DFT results

compound & space group & system & theory & remark & result \\
\hline
tetragonal NpPt₂Si₂ & P4/nmm, No. 129 & - & r2SCAN & - & V/N 17.5 Å^3/atom \\
tetragonal KLaBe₄N₄ & I4/mcm, No. 140 & neutral vacant N site, N-rich & r2SCAN & - & defect formation energy 4.56 eV \\
SrAuPb & F-43m & - & r2SCAN & - & mass density 8.89 g cm⁻³; energy above the convex hull of competing phases 109 meV atom⁻¹; cohesive energy of the solid 3.28 eV per atom; N(E_F) 0.92 per eV per atom \\
hexagonal HfPt₅ & P6̄2m, No. 189 & - & r2SCAN & - & magnetization M 0.00 μB per atom \\
Ag3IBr2 & Immm & - & r2SCAN & - & mass density 6.57 g cm⁻³; energy above the convex hull of competing phases 15 meV atom⁻¹; cohesive energy of the solid 2.48 eV per atom \\
monoclinic TiOBr₂ & C2/m, No. 12 & - & HSE06+D3 & - & magnetization M 0.00 μB per atom \\
monoclinic TaOCl₂ & C2/m, No. 12 & - & r2SCAN+rVV10 & - & magnetization M 0.00 μB per atom \\
tetragonal LiMgHfPd & P4/nmm, No. 129 & - & r2SCAN & - & ΔE_f -0.37 eV per atom \\
4H-SiC:Al ([Al] = 10^17.7 cm⁻³, growth temperature 1600 °C, anion share 1) & - & - & HSE06 defect energies in mass action & an upper limit & log₁₀(compensating charge density/cm⁻³) 12 \\
monoclinic MgGeI₄ & C2/m, No. 12 & - & HSE06+D3 & - & ΔE_f -0.77 eV per atom \\
Si: the Si(001) surface with 2 Sn and 1 H added, structure e0055c & - & - & PBEsol & - & energy relative to the starting structure 0.50 eV \\
tetragonal BaCaMg₂Si₂ & P4/nmm, No. 129 & - & PBE & - & V/N 25.9 Å^3/atom \\
orthorhombic SrPtAl₂ & Cmcm, No. 63 & - & r2SCAN & - & V/N 22.3 Å^3/atom \\
monoclinic Cs₃Sc₂I₂Cl₇ & C2/c, No. 15 & - & r2SCAN+rVV10 & - & ΔE_f -2.31 eV per atom \\
tetragonal ThTa₉ & P4/nmm, No. 129 & - & r2SCAN & - & magnetization M 0.00 μB per atom \\
tetragonal LaOI & P4/nmm, No. 129 & - & r2SCAN+D4 & - & magnetization M 0.00 μB per atom \\